When Cd5ZnSSe5 (R3) (+1% biaxial strain in the (0001) plane) is calculated with PBEsol, the energy relative to the unstrained cell is 1.500 meV/atom and the mean in-plane stress, positive in tension is 0.901 GPa.